{"compound": "Al2CO", "space_group": "P-6m2", "system": "Sn(Al) (next to 3 C and 2 O), site fraction 1/16", "method": "DFT-LDA", "remark": "doubtful", "cell spin magnetic moment [Bohr magnetons]": 0.257, "maximum local spin moment [Bohr magnetons]": 0.056}
{"compound": "YNbO4", "space_group": "P2/c", "system": "neutral Nb vacancy, 24-atom cell", "method": "GGA-PBEsol", "cell spin magnetic moment [Bohr magnetons]": 5}
{"compound": "HfNb2O6", "space_group": "P4_2/mnm", "system": "neutral V(Nb), 36-atom supercell", "method": "WC", "remark": "doubtful", "cell spin magnetic moment [Bohr magnetons]": 0.017, "maximum local spin moment [Bohr magnetons]": 0.007}
{"compound": "AlAs", "system": "neutral V(Al), 54-atom supercell", "method": "GGA-PBEsol", "remark": "doubtful: the moment doesn't fit the electron count, so bands are partly filled on this k-mesh", "cell spin magnetic moment [Bohr magnetons]": 1.25, "maximum local spin moment [Bohr magnetons]": 0.240}
{"compound": "GaAl2N3", "space_group": "Cm", "system": "neutral N vacancy (site 2 of 6), 36-atom cell", "method": "GGA-PBE", "cell spin magnetic moment [Bohr magnetons]": 1, "maximum local spin moment [Bohr magnetons]": 0.067}
{"compound": "B20 CoSi", "system": "neutral V(Si), 32-atom supercell", "method": "GGA-PBEsol", "remark": "doubtful: the moment doesn't fit the electron count, so bands are partly filled on this k-mesh", "cell spin magnetic moment [Bohr magnetons]": 3.433, "maximum local spin moment [Bohr magnetons]": 0.335}
{"compound": "NaBaSrO6Cl", "space_group": "F-43m", "system": "Ca substituting for Na, 1 in 4", "method": "GGA-PBEsol", "remark": "doubtful", "cell spin magnetic moment [Bohr magnetons]": 0.394, "maximum local spin moment [Bohr magnetons]": 0.029}
{"compound": "InAl3N4", "space_group": "P-43m", "system": "neutral V(In), 32-atom supercell", "method": "GGA-PBEsol", "cell spin magnetic moment [Bohr magnetons]": 3, "maximum local spin moment [Bohr magnetons]": 0.229}
{"compound": "AlIn4P4As", "space_group": "Cm", "system": "neutral As(i), 30-atom supercell", "method": "GGA-PBE", "remark": "doubtful: the moment doesn't fit the electron count, so bands are partly filled on this k-mesh", "cell spin magnetic moment [Bohr magnetons]": 0.500, "maximum local spin moment [Bohr magnetons]": 0.176}
{"compound": "GeCrTe3", "system": "neutral Te(Cr) in a sheet, 30-atom supercell", "method": "DFT-LDA", "cell spin magnetic moment [Bohr magnetons]": 14, "maximum local spin moment [Bohr magnetons]": 2.866}
{"compound": "AlAgCs2Cl6", "space_group": "Fm-3m", "system": "Ge(Al), site fraction 1/4", "method": "GGA-PBEsol", "remark": "doubtful", "cell spin magnetic moment [Bohr magnetons]": 0.236, "maximum local spin moment [Bohr magnetons]": 0.039}
{"compound": "Si2CO6", "space_group": "C2", "system": "N substituting for O (site 1 of 3), 4.17% N", "method": "GGA-PBEsol", "cell spin magnetic moment [Bohr magnetons]": 1, "maximum local spin moment [Bohr magnetons]": 0.382}
{"compound": "WO3", "space_group": "Pmmn", "system": "Ta(W), -1% (100) epitaxial strain, dopant fraction 1/8", "method": "GGA-PBEsol", "remark": "doubtful: the moment doesn't fit the electron count, so bands are partly filled on this k-mesh", "cell spin magnetic moment [Bohr magnetons]": 0.778, "maximum local spin moment [Bohr magnetons]": 0.063}
{"compound": "tetragonal LaVO4", "space_group": "I41/amd", "system": "Sn substituting for V, 1 in 6", "method": "r²SCAN+rVV10", "remark": "doubtful", "cell spin magnetic moment [Bohr magnetons]": 0.958}
{"compound": "Al2GaLi3O6", "space_group": "C2/m", "system": "neutral Li(Al), 36-atom supercell", "method": "GGA-PBEsol", "cell spin magnetic moment [Bohr magnetons]": 2, "maximum local spin moment [Bohr magnetons]": 0.223}
{"compound": "ZnCdMgO3", "space_group": "Cm", "system": "Ag(Cd) (site 1 of 2), 25% Ag-doped", "method": "GGA-PBEsol", "cell spin magnetic moment [Bohr magnetons]": 1, "maximum local spin moment [Bohr magnetons]": 0.306}
{"compound": "AlInAsP", "space_group": "P3m1", "system": "Sn(As), site fraction 1/9", "method": "PBE+D3", "remark": "doubtful", "cell spin magnetic moment [Bohr magnetons]": 0.437, "maximum local spin moment [Bohr magnetons]": 0.056}
{"compound": "Ga2TeSe", "space_group": "P6_3mc", "system": "Zn(Ga) (next to 1 Ga and 3 Te), site fraction 1/16", "method": "PBE+D3(BJ)", "remark": "doubtful: the moment doesn't fit the electron count, so bands are partly filled on this k-mesh", "cell spin magnetic moment [Bohr magnetons]": 0.748, "maximum local spin moment [Bohr magnetons]": 0.044}
{"compound": "SnSSe", "space_group": "P3m1", "system": "P(S) (site 1 of 2), site fraction 1/8", "method": "PBE+D3(BJ)", "remark": "doubtful", "cell spin magnetic moment [Bohr magnetons]": 0.378, "maximum local spin moment [Bohr magnetons]": 0.073}
{"compound": "Al2Se2ClBr", "space_group": "Pmm2", "system": "Te(Br), biaxially strained by -1.2% in the ordered crystal's own (001) plane, 1 out of 4", "method": "PBE+D4", "remark": "doubtful: the moment doesn't fit the electron count, so bands are partly filled on this k-mesh", "cell spin magnetic moment [Bohr magnetons]": 0.777, "maximum local spin moment [Bohr magnetons]": 0.296}
{"compound": "AlGa3As4", "space_group": "Pm", "system": "neutral V(As) (site 2 of 4), 32-atom supercell", "method": "GGA-PBE", "remark": "doubtful", "cell spin magnetic moment [Bohr magnetons]": 0.485, "maximum local spin moment [Bohr magnetons]": 0.042}
{"compound": "Bi3SbTe6", "space_group": "Cm", "system": "neutral Bi vacancy (site 3 of 3), 30-atom cell", "method": "PBE+D3(BJ)", "remark": "doubtful", "cell spin magnetic moment [Bohr magnetons]": 0.019, "maximum local spin moment [Bohr magnetons]": 0.002}
{"compound": "monoclinic HfO2", "space_group": "P21/c", "system": "Bi substituting for Hf, 1 in 8", "method": "GGA-PBEsol", "cell spin magnetic moment [Bohr magnetons]": 0.995, "maximum local spin moment [Bohr magnetons]": 0.169}
{"compound": "wurtzite AlP", "system": "Pb(Al), site fraction 1/18", "method": "rSCAN", "remark": "doubtful", "cell spin magnetic moment [Bohr magnetons]": 0.250, "maximum local spin moment [Bohr magnetons]": 0.018}